Computed values

tetragonal Cu-Au-Li compound CuAuLi$_{8}$ (space group I4$_{1}$/a, #88) | WC (remark: doubtful: it includes the strain energy of another functional's geometry) | excess enthalpy over a mechanical mixture of I4/m AuLi$_{4}$ and I4/m CuLi$_{4}$ 0.391 meV atom⁻¹